First-principles data

Ni-Pt-Al compound Ni3Pt4Al (I4/mmm, #139) by r²SCAN => largest atomic moment 0.95 μB, magnetisation 0.36 T, size of the spin polarisation at Fermi level 58 %, lead of parallel spins over the best other order 7 meV per magnetic atom
NiV2O6 (P-1) by r²SCAN+U+rVV10 (remark: the magnetic order is undecided) => largest atomic moment 1.66 μB, magnetisation 0.24 T, lead of parallel spins over the best other order -1 meV per magnetic atom
thulium vanadium germanide Tm2V3Ge4 (P21/c, #14) by r²SCAN (remark: 4f moments left out) => largest atomic moment 1.65 μB, magnetisation 0.00 T, size of the spin polarisation at Fermi level 0.00 %, lead of parallel spins over the best other order -89 meV per magnetic atom
scandium titanium antimonide ScTiSb (P4/nmm, #129) by r²SCAN+rVV10 => largest atomic moment 0.65 μB, magnetisation 0.00 T, size of the spin polarisation at Fermi level 0.00 %, lead of parallel spins over the best other order -18 meV per magnetic atom
Co-Pd compound Co3Pd4 (C2/m, #12) by r²SCAN => largest atomic moment 2.24 μB, magnetisation 0.92 T, size of the spin polarisation at Fermi level 66 %, lead of parallel spins over the best other order 63 meV per magnetic atom
Sc-Fe-Co compound ScFeCo2 (R-3m, #166) by r²SCAN => largest atomic moment 2.80 μB, magnetisation 1.05 T, size of the spin polarisation at Fermi level 55 %, lead of parallel spins over the best other order 144 meV per magnetic atom
Fe-Pt compound Fe5Pt3 (Cmmm, #65) by r²SCAN => largest atomic moment 3.22 μB, magnetisation 1.77 T, size of the spin polarisation at Fermi level 55 %, lead of parallel spins over the best other order 90 meV per magnetic atom
UHf4C5 (R-3m) by r²SCAN+rVV10 => largest atomic moment 1.08 μB, magnetisation 0.00 T, size of the spin polarisation at Fermi level 0.00 %, lead of parallel spins over the best other order -9 meV per magnetic atom
Eu2H3I (P-3m1, #164) by r²SCAN+rVV10 (remark: the magnetic order is undecided) => largest atomic moment 6.66 μB, magnetisation 1.51 T, lead of parallel spins over the best other order 1 meV per magnetic atom
Ca16RhSi7O32 (P1, #1) by r²SCAN (remark: the magnetic order is undecided) => largest atomic moment 0.44 μB, magnetisation 0.02 T, lead of parallel spins over the best other order 0.0 meV per magnetic atom
La16YNi7Ir8O48 (P-1, #2) by r²SCAN+U (remark: the magnetic order is undecided) => largest atomic moment 1.68 μB, magnetisation 0.01 T, size of the spin polarisation at Fermi level 100 %, lead of parallel spins over the best other order -7 meV per magnetic atom
inverse trirutile Cr2TeO6 by r²SCAN => largest atomic moment 2.36 μB, magnetisation 0.00 T, lead of parallel spins over the best other order -37 meV per magnetic atom; vs expt.: ordered moment 2.45 μB (for Cr, 4.2 K)
indium vanadium oxide In2V2O7 (Fd-3m, #227) by HSE06 => largest atomic moment 0.81 μB, magnetisation 0.20 T, lead of parallel spins over the best other order 2 meV per magnetic atom
Ti-Pd-Ag-Pb compound Ti2Pd5Ag4Pb (P4/mmm, #123) by r²SCAN => largest atomic moment 0.58 μB, magnetisation 0.00 T, size of the spin polarisation at Fermi level 0.00 %, lead of parallel spins over the best other order -6 meV per magnetic atom
Y15WO18(O2)7 (Cm, #8) by r²SCAN (remark: the magnetic order is undecided) => largest atomic moment 0.33 μB, magnetisation 0.02 T, lead of parallel spins over the best other order 0.0 meV per magnetic atom
iron indium oxide FeIn31O32 (I4mm, #107) by HSEsol (remark: the magnetic order is undecided) => largest atomic moment 3.80 μB, magnetisation 0.05 T
Ca3MnV4(PO4)8 (C2/m, #12) by r²SCAN+U (remark: the magnetic order is undecided) => largest atomic moment 4.31 μB, magnetisation 0.00 T, lead of parallel spins over the best other order -1 meV per magnetic atom
Zr-Co-Al compound Zr3Co8Al (R3m, #160) by r²SCAN => largest atomic moment 1.51 μB, magnetisation 0.65 T, size of the spin polarisation at Fermi level 44 %, lead of parallel spins over the best other order 38 meV per magnetic atom
KGdSiS4 (P21/m) by r²SCAN (remark: the magnetic order is undecided) => largest atomic moment 6.98 μB, magnetisation 0.00 T, lead of parallel spins over the best other order 0.0 meV per magnetic atom
yttrium zinc nitride Y4ZnN3 (P63/mmc, #194) by r²SCAN (remark: the magnetic order is undecided) => largest atomic moment 0.11 μB, magnetisation 0.06 T, size of the spin polarisation at Fermi level 28 %
NaBa5Ir4O18 (P1) by r²SCAN (remark: the magnetic order is undecided) => largest atomic moment 0.93 μB, magnetisation 0.03 T, lead of parallel spins over the best other order -51 meV per magnetic atom
Gd2SCl4 (C2/c, #15) by r²SCAN (remark: the magnetic order is undecided) => largest atomic moment 6.97 μB, magnetisation 0.00 T, lead of parallel spins over the best other order -1 meV per magnetic atom
Sr2CuO2Se (P4/mmm, #123) by r²SCAN => largest atomic moment 0.49 μB, magnetisation 0.00 T, lead of parallel spins over the best other order -67 meV per magnetic atom
eta-Ti4Ni2O by r²SCAN => largest atomic moment 0.46 μB, magnetisation 0.40 T, size of the spin polarisation at Fermi level 43 %, lead of parallel spins over the best other order 7 meV per magnetic atom
cesium cerium zinc telluride CsCeZnTe3 (Cmcm, #63) by r²SCAN+rVV10 (remark: the magnetic order is undecided) => largest atomic moment 1.05 μB, magnetisation 0.00 T
Fe4GeAs3 (Pm, #6) by r²SCAN => largest atomic moment 2.14 μB, magnetisation 0.00 T, size of the spin polarisation at Fermi level 0.00 %, lead of parallel spins over the best other order -68 meV per magnetic atom
ScWO4 (P2/c) by r²SCAN+U => largest atomic moment 0.40 μB, magnetisation 0.00 T, lead of parallel spins over the best other order -10 meV per magnetic atom
FeCo6Ge (P-6m2) by r²SCAN => largest atomic moment 2.93 μB, magnetisation 1.66 T, size of the spin polarisation at Fermi level 70 %, lead of parallel spins over the best other order 83 meV per magnetic atom
SrIr2O6 (P-31m) by r²SCAN (remark: the magnetic order is undecided) => largest atomic moment 0.72 μB, magnetisation 0.00 T
Y6C2N (C2/m, #12) by r²SCAN+D4 => largest atomic moment 0.04 μB, magnetisation 0.06 T, size of the spin polarisation at Fermi level 5 %
scandium tantalum carbide Sc5TaC4 (Cm, #8) by r²SCAN+rVV10 => largest atomic moment 0.15 μB, magnetisation 0.05 T, size of the spin polarisation at Fermi level 7 %
double perovskite Ba2YIrO6 by r²SCAN => largest atomic moment 0.85 μB, magnetisation 0.16 T, size of the spin polarisation at Fermi level 100 %, lead of parallel spins over the best other order 45 meV per magnetic atom